Computed values

compound  space group  case  theory  remark  result
gas-phase reaction Al(CH2CHCH2)(CH3)2 → Al(CH3) + CH3CH2CHCH2  -  -  CCSD(T)//PBE0-D3(BJ)  the same calculation in ωB97M-V missed its lab check on main-group barriers  ΔH‡ at 298 K for one step 249.2 kJ mol⁻¹
2H-AlN  -  vacant Al site, charge -2, spin 1/2, about Cs symmetry, nucleus: N with 3 Al at 1.87 to 1.88 Å, with the most spin  HSE06  -  a_iso(¹⁴N) 29.9 MHz; b(¹⁴N) in A∥ = a + 2b 37.0 MHz; ¹⁴N nuclear quadrupole coupling constant 5.37 MHz; asymmetry parameter η 0.03; integrated spin magnetization in the atom's Voronoi volume 0.815 electrons; PAW-sphere s spin population of the atom 0.021 electrons
non-crystalline SiO2 with 4.1 surface OH groups per square nanometer  -  reaction O-H* + HfCp(NMe2)3 → O-Hf(C5H5)(NMe2)2* + HNMe2 (HfCp(NMe2)3 = (cyclopentadienyl)tris(dimethylamido)hafnium) at a full inhibitor layer of trimethoxy(propyl)silane (bound by Si(nPr)(OMe)3 + H* → SiC5H13O2* + CH4O; 2.8 per nm²), less one molecule per cell,, slab cell with a surface area of 1.45 nm²  rev-vdW-DF2//r2SCAN+rVV10  not checked against measurements; from a constrained structure, not a true saddle; one patch of a glass that a learned potential made; the slab has a lower form; the top may be a constrained point on the way into the layer  transition-state energy relative to the separated reactants 0.38 eV; ΔETS, inhibited minus uninhibited surface, each at its best site 1.84 eV
non-crystalline HfO2 with 6.7 surface OH groups per square nanometer  -  (cyclopentadienyl)tris(dimethylamido)hafnium adsorbed on a full inhibitor layer of pyrrole (bound by pyrrole + OH* → C4H4N* + H2O; 3.3 per nm²), less one molecule per cell,, slab cell with a surface area of 1.19 nm²  transition-state theory on rev-vdW-DF2//r2SCAN+rVV10  not checked against measurements; one patch of a glass that a learned potential made; with estimated vibrations  kB T² d ln k_des/dT for molecular desorption at 250 °C 1.12 eV; 150 °C rate constant for desorption as the intact molecule, as log10(k/s⁻¹) 5.7; 250 °C rate constant for desorption as the intact molecule, as log10(k/s⁻¹) 8.3; 350 °C rate constant for desorption as the intact molecule, as log10(k/s⁻¹) 10.0
the reaction RhCl(PF3)2* → RhCl(PF3)* + PF3* on Si-terminated MnP-type RhSi(011) (axes b < a < c)  -  -  r2SCAN+rVV10//rev-vdW-DF2  this method puts whole depositions too far uphill  energy change of the surface reaction, each species adsorbed on its own 0.24 eV
inward migration of hydrogen at the stepped (321) surface of molybdenum  -  H coverage 1.8 atoms/nm², from the most stable surface site to the most stable subsurface site up to 2.15 Å deep  BEEF-vdW on rescaled rev-vdW-DF2 geometries  -  zero-point-exclusive overall barrier height 1.48 eV
SiH2Br* → SiHBr* + H* on the Si-terminated tetragonal MoSi2(112) surface  -  -  harmonic transition-state theory on rev-vdW-DF2  this method missed its lab check on barriers  log10 of the forward rate coefficient in s⁻¹ at 200 °C 6.2; log10 of the forward rate coefficient in s⁻¹ at 300 °C 7.3; log10 of the forward rate coefficient in s⁻¹ at 400 °C 8.1; log10 kb (s⁻¹ per site, unit coverages) at 300 °C 4.6
beta-Si3N4  -  C at an interstitial site, charge +3, spin 1/2, about Cs symmetry, nucleus: Si with 4 N at 1.70 to 1.87 Å, 2.35 Å from the atom with the most spin, mean of 2 alike  r2SCAN on HSE06 geometries  -  integrated spin magnetization in the atom's Voronoi volume 0.025 electrons
single W adatom on Cl-covered Ru(0001) (θ_Cl = 0.25 ML)  -  -  PBEsol  the same calculation in r2SCAN+rVV10 missed its lab check on metal adatoms; the adatom is metastable, as it's lower once it enters or rearranges the surface; the added element's arrangement is assumed  adatom adsorption energy E_ads (gas-phase atom as zero, negative if bound) -7.868 eV
anatase TiO2 with 1 Mg for Ti and 2 Sb for Ti in 8 formula units  -  lowest arrangement found, stress-free, space group P2, the ideal anatase cell's axes a ≤ b, single domain at 0 K and fixed strain  r2SCAN+rVV10 with PBEsol's Born charges and ε∞  this method missed its lab check  smallest principal static dielectric constant εs,min 16.3; principal static dielectric constant ε2 (ε1 ≤ ε2 ≤ ε3) 26.0; highest principal value of the static permittivity tensor 33.4
SiCl4 on a clean Si(111) slab with a (2×2) adatom–rest-atom structure  -  coverage 0.65 per nm², reacted: split into SiCl3 (on Si) and Cl (on Si), 1 Si-Cl bond opened  r2SCAN+rVV10  this method missed its lab check; other products may be lower  adsorption energy with surface reaction, referenced to the gas-phase molecule (exothermic negative) -2.34 eV
reaction Al(C2H5)2* + TiCpCl3* → Al(C2H5)2Cl* + TiCpCl2* on Al-terminated Al3Ti(110)  -  -  harmonic transition-state theory on rev-vdW-DF2  this method missed its lab check on barriers  log10 kb (s⁻¹ per site, unit coverages) at 300 °C 5.1
2L ZrSe2 with antiparallel AbC-AcB stacking order  -  under -2% biaxial strain, stacking listed bottom to top, anions in uppercase  r2SCAN+rVV10  not checked against measurements  computed Eg 0.48 eV
amorphous In-Ga-Zn oxide (In:Ga:Zn = 1:1:2)  -  O atom (bonded to 1 In and 3 Zn; 3.20 Å from the defect) at an O vacancy holding one H (charge +1; as H on metal; the missing O was bonded to 1 Ga and 2 Zn; nearest metals Ga at 1.8 Å, Zn at 2.0 Å, Zn at 2.5 Å, Zn at 3.5 Å and Zn at 3.7 Å)  r²SCAN  such values missed their lab check; a learned potential made the glass  oxygen-17 quadrupolar coupling C_Q 1.59 MHz; electric field gradient asymmetry parameter 0.45
the reaction N(CH3)2* → CH3N* + CH3* on Al-terminated γ-TiAl(110)  -  -  rev-vdW-DF2  this method missed its lab check  activation energy from the adsorbed reactant 1.88 eV
reaction Al(N(CH3)2)2(Cp)* → Al(N(CH3)2)2* + (Cp)* on Al-terminated θ-CuAl2(001)  -  -  rev-vdW-DF2  -  breaking Al-C bond distance at the TS 2.73 Å; absolute value of the transition-state imaginary frequency, frozen slab 79 cm⁻¹; net atomic Bader charges summed over the adsorbate in the transition state -1.42 e; E_ZPE(TS) − E_ZPE(IS) -0.04 eV
Si-Si bond cleavage in SiH2(OH)-Si(SiH3)3 (a cluster model of silicon) by HF in aqueous solution  -  1 M etchant, 3 more waters treated explicitly, associative channel  PBE0-D3(BJ)/SMD//B3LYP-D4  this method missed its lab check; in ωB97M-V/SMD it lies below a neighboring minimum, so is no barrier from that side  G_rel of the 3rd TS (H transfer, T = 25 °C, zero at separated reactants) 39.5 kJ mol⁻¹
one Ne atom on free-standing graphene with a divacancy  -  -  rev-vdW-DF2 on r2SCAN+rVV10 geometries  r2SCAN+rVV10 missed its lab check on the few such cases measured  adsorption energy E_ads in the physisorbed state (negative when bound) -0.039 eV
gaseous IrO2Cl2⁺  -  singlet, cation of: dichlorodioxoiridium  r2SCAN-D4//ωB97X-D3(BJ)  -  singlet–triplet electronic energy gap (ET − ES) 0.16 eV
indium zinc oxide (amorphous, 1 In per 1 Zn)  -  O atom (bonded to 3 In and 1 Zn; 2.73 Å from the defect) at an O vacancy holding one H (charge -1; as H on metal; the missing O was bonded to 4 In; nearest metals In at 1.9 Å, In at 2.1 Å, In at 2.3 Å, In at 2.6 Å and Zn at 3.1 Å)  LAK on r2SCAN geometries  such values missed their lab check; a learned potential made the glass; it may ionize in a larger cell; metals trap two of the electrons, and in HSE06 such forms are almost never as stable as charge +1  oxygen-17 quadrupolar coupling C_Q 1.88 MHz
hexagonal Ni3MgB2  P6_422, No. 181  r2SCAN-relaxed structure  LAK  -  ballistic conductance per unit area across the (0001) plane 0.222 ×10¹⁵ S/m²; ballistic conductance per unit area across the (10-10) plane 0.139 ×10¹⁵ S/m²; ballistic conductance per unit area across the (11-20) plane 0.142 ×10¹⁵ S/m²; ballistic conductance per unit area across the (10-11) plane 0.169 ×10¹⁵ S/m²
gas-phase reaction Sn(iPrCp)2 → Sn(iPrCp) + iPrCp  -  -  ωB97M(2)//PBE0-D3(BJ)  not checked against measurements  bond-breaking enthalpy at 298 K 283.8 kJ mol⁻¹
an O vacancy in amorphous InGaZnO4 (cooled at 270 K/ps)  -  168-atom sample no. 1  DD-PBE0 + transition-state theory with r2SCAN prefactors  a learned potential made the glass; not checked against measurements; the highest saddle's energy is only estimated; corrected for the glass's own relaxation  common logarithm of the defect's diffusion coefficient in cm² s⁻¹, charge state +2, 100 °C -23.1; common logarithm of the defect's diffusion coefficient in cm² s⁻¹, charge state +2, 200 °C -18.2; common logarithm of the defect's diffusion coefficient in cm² s⁻¹, charge state +2, 300 °C -15.0; common logarithm of the defect's diffusion coefficient in cm² s⁻¹, charge state +2, 400 °C -12.8
a free-standing (101) film of 8 cation layers cut from non-polar orthorhombic (Pbcn) ZrO2  -  indexed on a 5.0 × 5.6 × 5.2 Å cell, with 3 H2O taken up on each face per 41 Å² cell  one-shot HSE06 on r2SCAN+rVV10 orbitals and geometries  not checked against measurements; the Pbcn crystal isn't quite a minimum  formation energy relative to monoclinic P21/c bulk and gas-phase H2O at 0 K 103.1 meV per cation